Computed values

La4Bi2MgO4 (I4/mmm) | DFT (r2SCAN) | average volume per atom: 21 Å³ per atom
Mg2FeTi3N6 (C2/m) | DFT (r2SCAN) | average volume per atom: 10 Å³ per atom